* Ni19Y3B10 in C2/m, #12: r²SCAN resistivity times mean free path along worst axis 26.7 ×10⁻¹⁶ Ω m²
* Al4Ag2La3 in C2/m, #12: r²SCAN resistivity times mean free path along worst axis 32.9 ×10⁻¹⁶ Ω m²
* Eu2KF8 in C2/m, #12: r²SCAN resistivity times mean free path along worst axis 301 ×10⁻¹⁶ Ω m², spin polarisation of current 100 %
* Al3Gd2Ge4 in Cmce, #64: r²SCAN resistivity times mean free path along worst axis 53.9 ×10⁻¹⁶ Ω m², spin polarisation of current 12 %
* AuAg3 in I4/mmm, #139: r²SCAN resistivity times mean free path along worst axis 9.83 ×10⁻¹⁶ Ω m²
* Al3IrZr3 in Cmcm, #63: r²SCAN resistivity times mean free path along worst axis 36.2 ×10⁻¹⁶ Ω m²
* Zn6Au4Ba in P-6m2, #187: r²SCAN resistivity times mean free path along worst axis 16.5 ×10⁻¹⁶ Ω m²
* Fe7Mn2Y3 in R-3m, #166: r²SCAN resistivity times mean free path along worst axis 46.0 ×10⁻¹⁶ Ω m², spin polarisation of current 46 %
* YGeSi in Cmcm, #63: r²SCAN resistivity times mean free path along worst axis 37.8 ×10⁻¹⁶ Ω m²
* AuPtPd2 in R3m, #160: r²SCAN resistivity times mean free path along worst axis 17.2 ×10⁻¹⁶ Ω m², spin polarisation of current 7 %
* Ni3Cu in Pmmn: r²SCAN resistivity times mean free path along worst axis 10.2 ×10⁻¹⁶ Ω m², spin polarisation of current 63 %
* Sc3Sb2Te in P6_3/mmc, #194: r2SCAN+rVV10 resistivity times mean free path along worst axis 162 ×10⁻¹⁶ Ω m²
* Cu2BiF8 in I222, #23: r2SCAN+U resistivity times mean free path along worst axis 265 ×10⁻¹⁶ Ω m², spin polarisation of current 56 %
* ScPd9Te2 in P4/mmm: r²SCAN resistivity times mean free path along worst axis 33.2 ×10⁻¹⁶ Ω m²
* Be2ReTa2 in P4/mbm, #127: r²SCAN resistivity times mean free path along worst axis 26.7 ×10⁻¹⁶ Ω m²
* Ga2Ni4ZrHf in P-6m2, #187: r²SCAN resistivity times mean free path along worst axis 16.5 ×10⁻¹⁶ Ω m²